crystal & symmetry & case & functional & remark & result & measured \\
\hline
Hf$_{3}$TiCN$_{3}$ & P4mm, #99 & - & DFT (PBE) & - & unit cell dimension a 3.192 Å; cell parameter along the c axis 9.001 Å & - \\
Co2P & Pnma & (001) surface, 6.5 Å film & DFT (PBEsol) & - & DOS within ~0.2 eV of E$_{F}$ 1.349 states/eV per atom & - \\
LaY$_{2}$LuO$_{6}$ & P3m1, #156 & (11$\bar{2}$0)-oriented surface, 7.4 Å thick layer & RPBE & - & E$_{vac}$ − E$_{VBM}$ 3.85 eV & - \\
wurtzite AlN & P63mc & - & DFT (PBEsol) & - & calculated E$_{g}$^dir 4.175 eV & band gap 6.2 eV (adamantine, 300 K) \\
RbMgBO$_{3}$ & P6$_{3}$/mmc, #194 & neutral vacant rubidium site (Vac$_{Rb}$), 36-atom simulation cell & r2SCAN meta-GGA & doubtful: the moment doesn't fit the electron count, so bands are partly filled on this k-mesh & total spin moment m$_{s}$ of the cell 0.777 Bohr magnetons; largest on-site spin moment 0.070 Bohr magnetons & - \\
WAlBi & I4mm, #107 & - & PET-OMat-S (machine-learned potential) & - & mean atomic volume 19.0 Å³ per atom & - \\
Ga3AlP3As & R3m & neutral Ga vacancy (site 2 of 3), 32-atom cell, from the pure elements & SevenNet-l3i5 (machine-learned potential) & - & E$_{f}$ 2.34 eV & - \\
Si$_{2}$CGe & R3m, #160 & (11$\bar{2}$0)-oriented surface, 3.4 Å thick layer & DFT (PBEsol) & - & E$_{vac}$ − E$_{VBM}$ 4.87 eV & - \\
Ta2NbRu3 & P4/mmm & neutral Ta vacancy, 24-atom cell & DFT (PBEsol) & - & average outward movement of the atoms coordinating the defect site -0.020 Å; largest host-atom relaxation distance 0.119 Å & - \\
SbBiSeTe$_{2}$ & R3m, #160 & two-dimensional (2D) nanosheet, 3L & HSE06@PBE & - & calculated E$_{g}$^dir 0.503 eV & - \\
Ba$_{2}$Bi$_{2}$O$_{2}$Se$_{3}$ & C2/m, #12 & (010)-oriented surface, 4.2 Å thick layer & DFT (PBEsol) & - & surface energy σ 0.42 J m⁻² & - \\
ZnPb & Pm$\bar{3}$m, #221 & (110)-oriented surface, 15.5 Å thick layer & DFT (PBE) & - & E$_{vac}$ − E$_{F}$ 3.96 eV & - \\